Computed values

gaseous Zn(NEt2)2, name: bis(diethylamido)zinc by ωB97M-V//ωB97X-D3(BJ) (remark: not checked against measurements; the ion is at best metastable) -> adiabatic electron affinity -0.26 eV, anion vertical detachment energy 1.03 eV